First-principles data

When V_C near the polar-face nitrided SiO2–4H-SiC interface (5.8 Å into the 4H-SiC from interface 2, the C face, (000-1), of 4H-SiC against nitrided SiO2, at a site bonded to 4 Si) is calculated with HSE06 hybrid DFT (remark: one site in one model; this method missed its lab check), the E(+1/0) − E_V, with E_V of amorphous SiO2 is 3.99 eV, the E_c − E(+1/0), amorphous SiO2 is 3.49 eV, the thermodynamic transition level ε(0/-2) relative to the 4H-SiC valence band maximum is 2.79 eV, the thermodynamic charge-transition level ε(0/-2) below the conduction-band minimum of 4H-SiC is 0.35 eV, the E(0/-2) − E_V, with E_V of amorphous SiO2 is 5.12 eV and the E_c − E(0/-2), amorphous SiO2 is 2.35 eV.